First-principles data

According to HISS, the (11-20) surface of Zr2TiN [P63/mmc] (7.9 Å film) has a theoretical band gap of 0.00 eV.